Calculated properties

According to LDA, tetragonal NbTaN [P4/nmm] has a ΔHf of -1.12 eV atom⁻¹.
At the PBE level, trigonal Li5NaSb2 [P3m1] shows a ΔHf of -0.59 eV atom⁻¹.
According to PBEsol, HgZnSSe [R3m] has a ΔHf of -0.41 eV atom⁻¹.
According to LDA, trigonal Mg2BaSb2 [P-3m1] has a ΔHf of -0.84 eV atom⁻¹.
According to rSCAN, rhombohedral Mg2SiGeO6 [R3] (remark: doubtful: it includes the strain energy of another functional's geometry) has a ΔHf of -2.71 eV atom⁻¹.
According to PBE, tetragonal TiSiC2 [P-4m2] has a ΔHf of -0.07 eV atom⁻¹.
According to r2SCAN, cubic SnRhMgLi [F-43m] (remark: doubtful: it includes the strain energy of another functional's geometry) has a ΔHf of -0.55 eV atom⁻¹.
At the RPBE level, GaBPSb [P3m1] shows a ΔHf of -0.02 eV atom⁻¹.